DFT results

r2SCAN+rVV10 run on Ba2InO3F in I4mm finished: net spin moment = 0.00 Bohr magnetons per atom
r2SCAN+D3 run on NaNH2 (sodium amide) in No. 15 finished: net spin moment = 0.00 Bohr magnetons per atom
r2SCAN meta-GGA run on Pt2CdZn in Pmmm finished: net spin moment = 0.00 Bohr magnetons per atom
r2SCAN+rVV10 run on NiNb2S5 in No. 63 finished: net spin moment = 0.00 Bohr magnetons per atom
r2SCAN+rVV10 run on ScB3O6 in No. 72 finished: net spin moment = 0.00 Bohr magnetons per atom
r2SCAN meta-GGA run on SmTcPO in No. 129 (remark: 4f moments left out) finished: net spin moment = 0.00 Bohr magnetons per atom
HSE06+D3 run on Ba3N2O2(OH)4 in No. 2 finished: net spin moment = 0.00 Bohr magnetons per atom
r2SCAN+rVV10 run on Rb2SeBr6 in No. 225 finished: net spin moment = 0.00 Bohr magnetons per atom